SiH₃ adsorbed on Br-precovered Mo(110) with 6.2 Br atoms per nm², 1.12 nm² cell by rev-vdW-DF2 (remark: an adsorbed state may be short-lived) => net atoms-in-molecules (AIM) charge of the adsorbate -0.39 e, change in surface work function after adsorption 0.07 eV, highest-frequency harmonic mode of the adsorbate 2109 1/cm
Ru(0001) with adsorbed SiH₂F by rev-vdW-DF2 (remark: some starts fell apart, so it may be short-lived) => net atoms-in-molecules (AIM) charge of the adsorbate 0.16 e, adsorption-induced work function change at a coverage of one adsorbate per 1.02 nm² 0.09 eV, highest-frequency harmonic mode of the adsorbate 1742 1/cm
Co(acac)3 adsorbed on α-cristobalite SiO2(101) with 4.9 single silanols per nm², coverage 0.61 per nm², intact by r²SCAN+rVV10 => net QTAIM charge of the adsorbate 0.08 e, change in vacuum level on adsorption -0.90 eV
dicobalt hexacarbonyl tert-butylacetylene adsorbed on bare Ir(111), coverage 0.63 per nm², intact by r²SCAN+rVV10 (remark: at best metastable, as a reacted form is lower in r2SCAN+rVV10) => net QTAIM charge of the adsorbate 0.12 e, Φ(with adsorbate) − Φ(without adsorbate) -0.93 eV